[r2SCAN+D3(BJ)] Y2GeBr2 (space group C2/m): lattice constant a = 7.130 Å, b-axis lattice constant = 4.120 Å, length of lattice vector c = 9.815 Å, density = 4.726 g/cm^3, average nearest-neighbour interatomic distance = 2.895 Å, average distance d_avg from Br to the 3 nearest atoms = 2.951 Å
[hybrid DFT (HSE06)] NiZrF6 (space group R-3): computed bandgap = 6.4 eV
[B3LYP] Sr2LaTaO6 (space group R-3): volume per atom = 16 Å³ per atom
[HSEsol] L21 Co2FeSi (remark: without LO-TO splitting): top zone-centre optical mode = 335 cm^-1
[AM05] MgHg4Se3Te2 (space group R3m): computed bandgap = 0.0 eV
[hybrid DFT (HSE06)] Ta3C2 (space group R-3m): DOS within ~0.2 eV of EF = 0.223 states/eV per atom
[DFT (PBEsol)] delta-WN (space group P-6m2), +1% biaxial strain in the (10-10) plane: minimum optical phonon frequency ω_min at the Γ point (imaginary modes negative) = 455.7 cm^-1
[HSE03] In4NAs3 (space group Pmm2): volume per atom = 25 Å³ per atom
[DFT (r2SCAN)] RaSr2Se3 (space group P-3m1), -1% (11-20) biaxial strain: volume per atom = 33 Å³ per atom
[GW (G₀W₀@HSE06)] Li2NaInCl6 (space group R3), -1.6% (10-10) biaxial strain: computed min. direct gap = 6.837 eV
[HISS] BaSrBiI (space group R3m): K0 = 21 GPa
[DFT (r2SCAN)] Li2Ta2SeS3 (space group P3m1), uniaxial [1-100] strain of +1.5%, laterally clamped: ε(0) = 15
[hybrid DFT (HSE06)] C54 TiSi2 (space group Fddd): DOS within ~0.2 eV of EF = 0.278 states/eV per atom
[DFT (PBEsol)] CsSrSb2As2 (space group Pm): minimum optical phonon frequency ω_min at the Γ point (imaginary modes negative) = 32.54 cm^-1
[DFT (r2SCAN)] Y3Ru2Cu (space group P4/mmm): heat of formation = -0.3 eV per atom
[TM] HfTi2SiC4 (space group P3m1), -0.8% biaxial strain in the (0001) plane: E_strained − E_unstrained = 1.238 meV per atom, avg. in-plane stress (+ = tension) = -1.890 GPa
[DFT (r2SCAN)] Ga2NP (space group R3m), -1.5% (0001) biaxial strain: E_strained − E_unstrained = 5.605 meV per atom, avg. in-plane stress (+ = tension) = -3.862 GPa
[WC] VZn3 (space group P63/mmc): total magnetic moment per atom = 0.2 Bohr magnetons per atom
[PET-OMAD-S (machine-learned potential)] Pt5Au (space group P4/mmm), at 5 GPa: volume per atom = 15 Å³ per atom
[AFQMC] Li4MgN2 (space group R-3m): atomisation energy per atom = 2.997 eV per atom
[DFT (r2SCAN)] MgCdSeTe (space group R3m): computed min. direct gap = 1.515 eV
[rVV10] HfSTe (space group P3m1): DOS within ~0.2 eV of EF = 0.201 states/eV per atom
[DFT (PBEsol)] FrAgHgS2 (space group I-4m2): volume per atom = 26 Å³ per atom
[DFT (PBEsol)] antiperovskite Ca3SnO, -0.75% (111) biaxial strain: minimum optical phonon frequency ω_min at the Γ point (imaginary modes negative) = 115.3 cm^-1